Within HSE06 hybrid DFT, the F_Se defect in ZnBeSe2 in I-42d, No. 122 is found to have a (−/+) transition level above the valence band of 2.10 eV and a (−/+) transition level below the conduction band of 1.51 eV. The Al_Mg defect in BaMg2P2 in P-3m1, No. 164 (in the growth that favours it most) was studied in r²SCAN+rVV10 with HSE06 band edges, where its formation energy (EF = Eg/2) equals -0.38 eV. Br hopping between interstitial positions in rutile titanium dioxide in P42/mnm, No. 136 (singly negative) was studied in HSE06 hybrid DFT (remark: In r2SCAN another form that isn't compact lies up to 0.2 eV below the one that the barrier counts from; The lowest form's or the saddle's largest moves, in the smaller cell and then in HSE06, add up to over 0.8 Å, so HSE06's value is less sure), where its 3D migration barrier equals 1.26 eV. HgAl2Te4(100) surface in I-4, No. 82 (Te-terminated, with half a plane of Te and HgAl2 beneath) was studied in r²SCAN+rVV10, where its occupied surface-state level above the bulk VBM equals 0.39 eV and its scalar surface stress ½ Tr f (positive if tensile) equals 0.0 N/m.